DFT results

Compound  Space group  System  Functional  Density of states within about 0.2 eV of the Fermi energy [states/eV per atom]  Energy relative to the unstrained structure [meV atom⁻¹]  σ_uniaxial (tensile > 0) [GPa]
rhombohedral WZr4C5  R-3m, #166  under uniaxial strain of -1.5% in the [0001] direction  DFT-PBEsol  0.236  3.507  -6.080